Simulation summary

We ran r2SCAN+U on a (021)-oriented surface of tungsten trioxide (WO3) (P212121) (on: cation) and found that its adsorption energy E_ads of H2O on a surface metal or metalloid cation is -1.31 eV, its adsorption energy E_ads of NH3 on a surface metal or metalloid cation is -1.71 eV and its adsorption energy difference (H2O minus NH3) at a metal or metalloid cation site is 0.39 eV.

When a (111)-oriented surface of mercury(II) molybdate (HgMoO4) (C2/c) (on: cation) is calculated with r2SCAN+U, the adsorption energy E_ads of H2O on a surface metal or metalloid cation is -0.72 eV, the adsorption energy E_ads of NH3 on a surface metal or metalloid cation is -0.85 eV and the adsorption energy difference (H2O minus NH3) at a metal or metalloid cation site is 0.13 eV.